Computed values

With SevenNet-0 (machine-learned potential), we obtain for InSnO<sub>2</sub> in R-3m (remark: without LO-TO splitting) an ω<sub>max</sub>(Γ) of 507 1/cm.
Calculations on HfPtNiZn in F-43m (-1% biaxial strain in the (111) plane) with r2SCAN meta-GGA (remark: without LO-TO splitting) yield an ω<sub>max</sub>(Γ) of 176 1/cm.
With Stillinger-Weber (force field), we obtain for ordered HgSe<sub>0.75</sub>Te<sub>0.25</sub> in R3m (remark: without LO-TO splitting) an ω<sub>max</sub>(Γ) of 212 1/cm.
Calculations on IrPtSn<sub>4</sub> in P4/mmm with r2SCAN meta-GGA (remark: without LO-TO splitting) yield an ω<sub>max</sub>(Γ) of 189 1/cm.
With DFT-LDA, we obtain for HfScZn2 in Fm-3m (remark: without LO-TO splitting) an ω<sub>max</sub>(Γ) of 235 1/cm.
With SevenNet-l3i5 (machine-learned potential), we obtain for CdIn<sub>2</sub>GeSbAs<sub>3</sub> in Cm (-0.75% [010] uniaxial strain) (remark: without LO-TO splitting) an ω<sub>max</sub>(Γ) of 220 1/cm.
Calculations on NaBrF<sub>2</sub> in P6<sub>3</sub>/mmc with PET-MAD-S 1.6+D3(BJ) (machine-learned potential) (remark: without LO-TO splitting) yield an ω<sub>max</sub>(Γ) of 511 1/cm.
Calculations on Pd<sub>5</sub>Sn in C2/m ((010)-plane biaxial strain: +3%) with r2SCAN meta-GGA (remark: without LO-TO splitting) yield an ω<sub>max</sub>(Γ) of 197 1/cm.
With MACE-MPA-0 (machine-learned potential), we obtain for Zn<sub>2</sub>OS in I-42d (remark: without LO-TO splitting) an ω<sub>max</sub>(Γ) of 407 1/cm.
Calculations on YSc2N in R-3m with DFT (PBEsol) (remark: without LO-TO splitting) yield an ω<sub>max</sub>(Γ) of 442 1/cm.
Calculations on ordered CdSe<sub>0.25</sub>Te<sub>0.75</sub> in Pm ((001)-plane biaxial strain: -1.5%) with HSE06 hybrid DFT (remark: without LO-TO splitting) yield an ω<sub>max</sub>(Γ) of 175 1/cm.
With r2SCAN meta-GGA, we obtain for iron palladium (FePd) in I4<sub>1</sub>/amd ((001)-plane biaxial strain: +0.5%) (remark: without LO-TO splitting) an ω<sub>max</sub>(Γ) of 218 1/cm.
With DFT (PBEsol), we obtain for HfTiC in Pmn2<sub>1</sub> (remark: without LO-TO splitting) an ω<sub>max</sub>(Γ) of 650 1/cm.
Calculations on Hf4CoPd in P4/mmm with MACE-MPA-0 (machine-learned potential) (remark: without LO-TO splitting) yield an ω<sub>max</sub>(Γ) of 163 1/cm.
Calculations on CsSrH<sub>2</sub>F in P4/mmm (P = 0.5 GPa) with PET-MAD-S 1.6 (machine-learned potential) (remark: without LO-TO splitting) yield an ω<sub>max</sub>(Γ) of 1096 1/cm.
Calculations on Sr<sub>3</sub>Sc<sub>2</sub>O<sub>5</sub>Se in P4/mmm (in the unit cell of Sr<sub>3</sub>Sc<sub>2</sub>O<sub>5</sub>Te) with r2SCAN meta-GGA (remark: without LO-TO splitting) yield an ω<sub>max</sub>(Γ) of 725 1/cm.
With HSE06 hybrid DFT, we obtain for RhSn<sub>2</sub> in I4/mcm ((110)-plane biaxial strain: +3%) (remark: without LO-TO splitting) an ω<sub>max</sub>(Γ) of 208 1/cm.
With DFT-LDA, we obtain for zirconium nitride (ZrN) in P-62m (remark: without LO-TO splitting) an ω<sub>max</sub>(Γ) of 691 1/cm.
With DFT (PBEsol), we obtain for HfNbNi in Ima2 (remark: without LO-TO splitting) an ω<sub>max</sub>(Γ) of 290 1/cm.
With HSE06 hybrid DFT, we obtain for CdPb<sub>3</sub>S<sub>3</sub>Se in R3m (remark: without LO-TO splitting) an ω<sub>max</sub>(Γ) of 242 1/cm.
With MACE-MPA-0 (machine-learned potential), we obtain for Zr<sub>4</sub>NiPd in I422 (remark: without LO-TO splitting) an ω<sub>max</sub>(Γ) of 183 1/cm.
Calculations on CoPd<sub>3</sub> in P4/mmm ((001)-plane biaxial strain: +2%) with MEAM (force field) (remark: without LO-TO splitting) yield an ω<sub>max</sub>(Γ) of 301 1/cm.
With r2SCAN+D3(BJ), we obtain for lead tetrachloride (PbCl<sub>4</sub>) in I-42m (P = 1.5 GPa) (remark: without LO-TO splitting) an ω<sub>max</sub>(Γ) of 340 1/cm.
With DFT (PBEsol), we obtain for SrCa<sub>2</sub>O<sub>3</sub> in P-3m1 (P = 6 GPa) (remark: without LO-TO splitting) an ω<sub>max</sub>(Γ) of 520 1/cm.